monoclinic BaSi7N10 in Pc, monoclinic, substitutional Pr impurity at the Ba site (Pr_Ba) by HSE06 (remark: 4f levels left out) -> (1+/0) CTL above the VBM 3.82 eV, (1+/0) CTL below the CBM 1.45 eV, (0/1−) CTL above the VBM 4.43 eV, (0/1−) CTL below the CBM 0.85 eV, (1−/2−) CTL above the VBM 4.69 eV, (1−/2−) CTL below the CBM 0.58 eV